First-principles data

* V2CuO6 (010) surface in Pbam, orthorhombic: r2SCAN surface formation energy 0.35 J m-2
* Y4Te3S3 (11-20) surface in R3m, rhombohedral: r2SCAN+rVV10 surface formation energy 0.64 J m-2
* Ir3RhSi2 (112) surface in P-4m2, tetragonal: r2SCAN surface formation energy 2.18 J m-2
* TiNb15Co16Ge12Si4 in R3m, (12-32) surface, no spin: r2SCAN surface formation energy 2.80 J m-2
* Fe8Ga in P-3m1, (10-13) surface: r2SCAN surface formation energy 2.39 J m-2
* NbKTe2 (0001) surface in P6_3/mmc, hexagonal: r2SCAN+rVV10 (remark: may be polar) surface formation energy 0.88 J m-2
* K3Ta3Si2O13 in P-62m, (10-10) surface: r2SCAN surface formation energy 1.06 J m-2
* PtRbCs3Te (010) surface in Pmc2_1, orthorhombic: r2SCAN+rVV10 surface formation energy 0.24 J m-2